Simulation summary

formula & space group & theory & remark & result \\
\hline
LaNiRhSbSn & P4/nmm & r²SCAN & - & B$_0$ 109 GPa \\
Cu$_6$InSr$_{12}$ & Im$\bar{3}$ & r²SCAN & - & PDOS(E$_F$) of strontium 4d orbitals per eV per atom of Sr 0.75; PDOS(E$_F$) of copper 3d orbitals per eV per atom of Cu 0.045; PDOS(E$_F$) of indium 5s orbitals per eV per atom of In 0.006; PDOS(E$_F$) of indium 5p orbitals per eV per atom of In 1.44 \\
C$_4$Cl$_4$O$_2$S & C2/c & r2SCAN+rVV10 & - & EFG V$_{zz}$ (S) 1.07 ×10²¹ V/m²; electric field gradient asymmetry η at the sulfur nucleus 0.79; magnitude of the S quadrupole coupling constant 1.80 MHz; max. NQR freq. (S) 0.990 MHz \\
NbV3O8 & Cm & r2SCAN+U shifted to the HSE06 gap & - & refractive index at 589 nm for light polarized at 9° to b 2.30; n (λ = 589 nm, E at 25° to c) 2.49; index of refraction at 589 nm along a principal axis tilted 42° from a 2.94 \\
barium lithium hydride & Pm$\bar{3}$m & r²SCAN & - & elastic stiffness C11 89.2 GPa; elastic stiffness C12 14.1 GPa; elastic stiffness C44 43.6 GPa \\
Ba$_4$Ca$_5$Sr$_4$ & I4/m & r²SCAN & metallic, and in good metals electrons carry most of the heat & Pugh ratio (K/G) 2.31; longitudinal sound velocity 2.70 km s⁻¹; transverse elastic wave velocity v$_t$ 1.42 km s⁻¹; v$_m$ 1.58 km s⁻¹; Debye temperature 125 K; κ$_{min}$ 0.22 W/(m·K) \\
Bi$_3$GeLa$_8$Te$_4$ & R$\bar{3}$m & r2SCAN+rVV10 & - & minimum La–Ge interatomic distance 3.11 Å; minimum La–Bi interatomic distance 3.24 Å; minimum La–Te interatomic distance 3.27 Å \\
Pt$_2$RhSi$_2$Y & P$\bar{3}$m1 & r²SCAN & - & average Bader volume of Y 14.7 Å^3; average Bader volume of Rh 15.0 Å^3; average Bader volume of Pt 24.0 Å^3; average Bader volume of Si 10.9 Å^3 \\
α-Na3PO4 & P-421c & r²SCAN & - & CBM effective mass 0.52 m_0 \\
Rb3KCaCl6 & R-3c & r2SCAN+rVV10 & - & ΔE(VB1–VB2) 0.00 eV \\
MgSc$_3$Zn$_4$ & I4/mmm & r²SCAN & - & magnitude of the Zn quadrupole coupling constant 4.76 MHz; max. NQR freq. (Zn) 1.41 MHz \\
RuY$_2$Zn$_{16}$ & R3m & r²SCAN & - & interband contribution to ε$_2$ at 3 eV 15; interband contribution to ε$_2$ at 5 eV 8.3 \\
CrIn$_2$Ni$_9$ & P4/mmm & r²SCAN & - & B$_0$ 180 GPa \\
InPd$_4$Sc$_3$ & R$\bar{3}$m & r²SCAN & - & avg. Bader charge (Sc) 1.62 e; avg. Bader charge (Pd) -1.27 e; avg. Bader charge (In) 0.23 e \\
PdRhSn$_4$Sr$_2$ & Amm2 & r²SCAN & - & average interband contribution to Im(ε) in the 800–2500 nm range 22 \\
AgF$_4$H$_2$Rb & I222 & r2SCAN shifted to the HSE06 gap & - & energy at which direct absorption first reaches 1 per micrometre 5.78 eV; theoretical absorption onset relative to the band gap 1.06 eV; energy at which direct absorption first reaches 10 per micrometre 8.24 eV; direct contribution to the absorption coefficient at 589 nm 0.00 per μm; η$_{max}$ of an ideal 0.5 μm thick solar cell (direct transitions only) 0.0 % \\
AgBa$_2$ClO$_2$ & R$\bar{3}$m & r2SCAN+rVV10 & - & magnitude of the Cl quadrupole coupling constant 0.149 MHz; max. NQR freq. (Cl) 0.074 MHz \\
AlRh$_2$Ti & I4/mmm & r²SCAN & - & bare plasma frequency ω$_{pl}$ 4.38 eV; root mean square (RMS) electron velocity on the Fermi surface 5.74 ×10⁵ m/s; figure of merit ρ$_{0λ}$ 14.8 ×10⁻¹⁶ Ω m²; minimum plasma frequency 1.65 eV; highest plasma frequency ω$_p$ in any direction 7.22 eV; figure of merit ρλ along the optimal transport axis 5.59 ×10⁻¹⁶ Ω m² \\
CrS$_5$SeTa$_2$ & Cm & HSE & - & theoretical energy band gap 0.0 eV \\
CrIn$_2$Pd$_9$ & P4/mmm & r²SCAN & - & 3d-projected electron count per Cr site in the occupied bands 4.8; normalized first moment of the occupied Cr 3d projected density of states about E$_F$ -1.86 eV; 4d-projected electron count per Pd site in the occupied bands 9.3; normalized first moment of the occupied Pd 4d projected density of states about E$_F$ -2.62 eV; 5s-projected electron count per In site in the occupied bands 1.1; normalized first moment of the occupied In 5s projected density of states about E$_F$ -6.00 eV \\
C$_8$H$_{26}$Br$_6$O$_4$S$_4$Te & P$\bar{1}$ & r2SCAN+rVV10 shifted to the HSE06 gap & - & energy at which direct absorption first reaches 1 per micrometre 3.42 eV; theoretical absorption onset relative to the band gap 0.06 eV; energy at which direct absorption first reaches 10 per micrometre 3.44 eV; direct contribution to the absorption coefficient at 589 nm 0.00 per μm; η$_{max}$ of an ideal 0.5 μm thick solar cell (direct transitions only) 1.6 % \\
Cs$_6$O$_7$Ti$_2$ & P2$_1$/c & r²SCAN & - & energy above the convex hull 0.0 meV per atom; crystal binding energy relative to isolated atoms 4.62 eV per atom; theoretical density 4.60 g/cm3 \\
CaNb$_2$O$_8$Pa & I$\bar{4}$ & r²SCAN & - & energy above the convex hull 41 meV per atom; crystal binding energy relative to isolated atoms 6.96 eV per atom; theoretical density 6.28 g/cm3; E$_{form}$ (SOC) -3.286 eV per atom \\
Sc3Pd12Sn & P4/mmm & r²SCAN & - & 5p-projected electron count per Sn site in the occupied bands 2.4; normalized first moment of the occupied Sn 5p projected density of states about E$_F$ -4.29 eV \\